First-principles data

bare TiN(100), surface Ti atom (bonded to 5 N, and to Cl of the adsorbate; level with the adsorbate-free surface's top heavy atom; one of 5 alike) beside the adsorbed product of the step MoCl5 → MoCl4* + Cl*, coverage 0.86 per nm²; RPBE ΔSCF on r2SCAN+rVV10 geometries (remark: its lab check passed, but had no case like this; its calibration, in a metal, may not carry over; the product may have lower forms); Ti 2p3/2 core-electron binding energy (CEBE) from EF on a scale anchored to one measured line: 454.80 eV